With DFT (PBEsol), we obtain for siderite (iron carbonate) (+2% biaxial strain parallel to (11-20), zero out-of-plane strain) a magnetic moment of 0.8 Bohr magnetons per atom.